{"compound": "LuTaSe4", "space_group": "P2/c", "system": "[010] axis strained uniaxially by -1%", "method": "HSE06", "volume [Å³ per atom]": 24.4}
{"compound": "PdO2F", "space_group": "C222_1", "method": "r2SCAN", "volume [Å³ per atom]": 11.5}
{"compound": "Sc2NiAl8", "space_group": "P4/mmm", "method": "MACE-MPA-0 (machine-learned potential)", "volume [Å³ per atom]": 16.6}
{"compound": "B3PAsSb", "space_group": "P3m1", "system": "-1.5% equibiaxial strain in (0001)", "method": "MS-B86bl", "volume [Å³ per atom]": 14.2}